DFT results

Compound  System  Method  Remark  Segregation energy from the same sort of site in bulk CoSi2 (negative if bound) (most stable site) [eV]
interstitial C at the Σ9 (221)[1-10] symmetric tilt grain boundary in fluorite CoSi2  solute coverage of 0.79 nm⁻²  r2SCAN  not checked against measurements  -0.90